DFT results

triclinic Rb₂₂Zn₅As₁₀O (P1̄, no. 2) by r2SCAN+rVV10 → calculated band-gap energy 0.85 eV
Sc2InB3 (R-3m) by r2SCAN → volume 13.9 Å^3/atom